According to HSE06 on r2SCAN+rVV10 geometries, Al0.75Sc0.25N:Ga (33.3 cat%), layered hexagonal structure with the layers fixed flat (zero stress, one Al20Ga16Sc12N48 special quasirandom structure (SQS)) (remark: not checked against measurements) has a total energy relative to the wurtzite structure of 205.4 meV per formula unit.
At the HSE06 on r2SCAN+rVV10 geometries level, ZnO in the NaCl (B1) structure containing 8.33% beryllium on the metal sites (zero stress, one Zn44Be4O48 special quasirandom structure (SQS)) (remark: the same calculation in r2SCAN+rVV10 missed its lab check) shows a total energy relative to the wurtzite structure of 307.2 meV per formula unit.
At the HSE06 on r2SCAN+rVV10 geometries level, layered hexagonal AlN (layers constrained to be planar) with 8.33% of the cations replaced by B atoms that fill adjacent basal planes one after another (unstrained Al44B4N48 supercell) (remark: not checked against measurements) shows a total energy relative to the wurtzite structure of 287.1 meV per formula unit.
According to DFT (LDA), GaN in the NaCl (B1) structure containing 2.08% boron on the metal sites (zero stress, one Ga47BN48 special quasirandom structure (SQS)) (remark: the same calculation in r2SCAN+rVV10 missed its lab check) has a total energy relative to the wurtzite structure of 877.5 meV per formula unit.
According to DFT (LDA), ZnO in the NaCl (B1) structure containing 50% magnesium on the metal sites (zero stress, one Zn24Mg24O48 special quasirandom structure (SQS)) (remark: the same calculation in r2SCAN+rVV10 missed its lab check) has a total energy relative to the wurtzite structure of -33.4 meV per formula unit.
According to r2SCAN+rVV10, layered hexagonal (held flat) GaN with Mg on 33.3% of the cation sites and Nb on 16.7% of the cation sites (stress-free, one quasi-random Ga24Mg16Nb8N48 cell) (remark: not checked against measurements) has a total energy relative to the wurtzite structure of 115.2 meV per formula unit.
According to DFT-r2SCAN, cubic rocksalt (B1) GaN with calcium and titanium substituting 4.17% and 4.17% of the cations, respectively (zero stress, one Ga44Ca2Ti2N48 special quasirandom structure (SQS)) (remark: the same calculation in r2SCAN+rVV10 missed its lab check) has a total energy relative to the wurtzite structure of 809.7 meV per formula unit.
At the HSE06 on r2SCAN+rVV10 geometries level, cubic zinc-blende AlN with 33.3% of the cations substituted by Sc (zero stress, one Al32Sc16N48 special quasirandom structure (SQS)) (remark: not checked against measurements) shows a total energy relative to the wurtzite structure of 53.7 meV per formula unit.